Calculated properties

1. Ti(CH3)Cl3* dissociation into Ti(CH2)Cl3* and H* on Si-terminated C54 TiSi2(111) with 8.8 Si adatoms per nm², 1.36 nm² cell: rev-vdW-DF2 (remark: this method missed its lab check on clean surfaces' barriers; the clean surface was searched harder than the layer; only an estimate, as no saddle converged) ΔΔE_TS (covered − clean, each vs. gas phase) 0.52 eV